First-principles data

compound; symmetry; case; theory; calculated minimum direct band gap [eV]
AuBa2O2F; R-3m; -; DFT (r2SCAN); 2.559
ScAg2BO4; I-4; -; hybrid DFT (HSE06); 2.941
Al5P3As2; R3m; -; r²SCAN50; 5.333
pyroxene-type GaBiO3; -; +1.2% [001] uniaxial strain; TASK; 3.429